Calculated properties

Within r2SCAN+rVV10 with HSE06 band edges, the Pd₂Si(0001)/BP(111)B contact (remark: this method failed a lab check: a barrier's change between two metals on one substrate) is found to have an n-type Schottky barrier of 1.55 eV and a p-type Schottky barrier of 0.40 eV.